First-principles data

a parallel bilayer of WGe2N4 with its upper layer shifted 5/12 of the cell's long diagonal from AbBcBbA AbBcBbA stacking (sites lettered from the bottom, anions in capitals, AbBcBbA BcCaCcB is at 1/3) was studied in r²SCAN+rVV10 (remark: not checked against measurements), where its energy relative to AbBcBbA BcCaCcB stacking equals 9.96 meV per unit cell, its interlayer spacing between the facing atomic planes equals 2.906 Å and its electrostatic potential step (vacuum above minus below) equals 79.3 mV.